DFT results

Calculations on CrPS4 (chromium thiophosphate) (space group C2/m, monoclinic) with r²SCAN+rVV10 yield an E_f of -0.62 eV/atom.
With r²SCAN, we obtain for GeNbS4 (space group C2/m, monoclinic) an E_f of -0.72 eV/atom.